First-principles data

formula & system & method & remark & ΔE$_{b}$ for electron capture, q = +5 (classical, from potential energy curves along the configuration coordinate) [eV] \\
\hline
B1 magnesium oxide & phosphorus replacing oxygen (P$_{\mathrm{O}}$), net spin 0 μB at charge +5 and 1 μB at charge +4 & DFT-r2SCAN & it has rearranged away from the named sites; one charge is never the lowest (negative U); an unsure charge correction; the carrier changes its orbital on the way; one vibration describes it poorly; from an extrapolated curve; such barriers missed their lab check, and real ones can be far lower & 2.05 \\